First-principles data

M06-SX gives B2 strontium telluride (at a pressure of 3 GPa) a CBM effective mass of 0.34 mₑ.
HSEsol predicts that In3BP4 (No. 38) has a CBM effective mass of 0.13 mₑ.